DFT results

trigonal Pt<sub>3</sub>Te<sub>8</sub> (space group P-3m1, trigonal)
functional: DFT-r2SCAN
mean atomic volume: 27 Å3/atom

TaPd24Cu2Zn10Al11 (space group P-3m1)
functional: DFT-r2SCAN
mean atomic volume: 14 Å3/atom

tetragonal Nb<sub>2</sub>N<sub>3</sub> (space group P-4m2, tetragonal)
functional: DFT-r2SCAN
mean atomic volume: 10 Å3/atom

rhombohedral In<sub>12</sub>AlP<sub>13</sub> (space group R3, rhombohedral)
functional: DFT-HSE06
mean atomic volume: 25 Å3/atom